Simulation summary

HSE06 hybrid DFT run on O on N's site with added H near the interface of Al2O3 on GaN(0001), distance from interface 1 0.9 Å, within GaN, (0001) Ga-face in contact with Al2O3 (remark: one site in one model; not checked against measurements) finished: Eb(H) at constant q = 0 (vs. free H atom, Eb > 0 means bound) = 2.34 eV, energy gain upon attaching an isolated hydrogen atom with the electron chemical potential at the VBM of GaN = 3.88 eV, Eb vs. free H atom (EF = Ev + Eg/2 in GaN, > 0 if bound) = 2.27 eV, E_bind(H) (isolated-atom reference, exothermic positive, EF = E_CBM of GaN) = 1.86 eV
r2SCAN meta-GGA run on a Si vacancy with added H near the interface of SiO2 on 4H-SiC(11-20), 2.3 Å into the 4H-SiC from interface 1 (remark: one site in one model; the defect moves or rebonds away from this site; a broken-symmetry spin state; the passivant doesn't stay bonded at the defect; its rebonding leaves an atom further out short of a bond; its depth differs with its charge; not checked against measurements) finished: Eb(H) at constant q = 0 (vs. free H atom, Eb > 0 means bound) = 3.89 eV
HSE06 hybrid DFT run on near-interface Ti_Ga plus H in an a-HfO2/a-InGaZnO4 stack, at a depth of 2.9 Å in amorphous InGaZnO4 from interface 1 (remark: one site in one model; not checked against measurements) finished: binding energy of H relative to a free H atom (positive if bound), Fermi level at the VBM of amorphous InGaZnO4 = 5.21 eV, energy released on binding a free H atom, with the Fermi level at mid-gap of amorphous InGaZnO4 = 3.90 eV, binding energy of H relative to a free H atom (positive if bound), Fermi level at the CBM of amorphous InGaZnO4 = 2.58 eV